r²SCAN run on CdZnSi2SbP3 in P1 finished: harmonic average of the effective mass of holes over crystal directions = 0.238 mₑ, mixing energy relative to CdZnSi2P4 and CdZnSi2Sb4 in the I-4 structure = 41.91 meV/atom
DD-RSH-CAM run on Mg4S2SeTe in No. 99 finished: calculated E_g (direct) = 2.928 eV
r²SCAN+D3(BJ) run on Pt3S2Se2Te2 in No. 156 finished: DOS within ~0.2 eV of E_F = 0.349 states/eV per atom
r²SCAN run on W2TiCr3 in No. 38 finished: DOS within ~0.2 eV of E_F = 0.534 states/eV per atom
PET-MAD-S 1.6+D3(BJ) (machine-learned potential) run on Cu2Ga2Se3Te in No. 5 finished: atomic volume = 23 A^3/atom
r²SCAN run on Sc3Rh2Ag in No. 123 (remark: doubtful) finished: DOS within ~0.2 eV of E_F = 0.463 states/eV per atom
GGA-PBEsol run on Sc2AlP in No. 63 (remark: without LO-TO splitting) finished: highest optical phonon frequency at Γ = 418 cm⁻¹
r²SCAN run on TiRhPtAl in I-4m2, on the lattice of TiCoPtAl (remark: doubtful: the average over energy may be far from the value at the Fermi level itself, and can even change the other way) finished: DOS within ~0.2 eV of E_F = 0.320 states/eV per atom